PBE predicts that YGa (Cmcm) has a mass density of 5.46 g/cc, a ΔE vs. competing phases of -49 meV/atom, a cohesive energy per atom of 4.08 eV per atom and an electronic density of states at the Fermi level N(E$_F$) of 0.94 per eV per atom. HSE06 with spin-orbit coupling gives cubic antiperovskite PbCa$_3$O a SOC-induced band gap narrowing (HSE06) of 0.41 eV. PBEsol predicts that YbNaO$_2$ (R-3m) has an energy to promote an f electron to empty band states (Hubbard-I limit) of 7.0 eV. r2SCAN+U+rVV10 gives pyr-iron(III) fluoride a mass density of 2.72 g/cc and a ΔE vs. competing phases of 52 meV/atom. Experiment gives FeF3 (D0_12, R-3c) a density of 3.52 g/cm³. r2SCAN predicts that YAgS$_2$ (Fd-3m) has a mass density of 5.00 g/cc, a ΔE vs. competing phases of 44 meV/atom and a cohesive energy per atom of 4.75 eV per atom. derived from VASP (r2SCAN) and from the RPA on formation and cohesion (on r2SCAN's orbitals) predicts that CsN$_5$ (cesium pentazolate) (I4cm) has a RPA correction to the DFT formation energy of 0.14 eV per atom. PBE gives TaSiAs (P4/nmm) a shear modulus G of 103 GPa and a Young's modulus E of 255 GPa. r2SCAN+U predicts that Ni$_3$Be$_2$F$_{13}$ (P-1) (remark: the magnetic order is undecided) has a net magnetization of 0.17 Bohr magnetons per atom.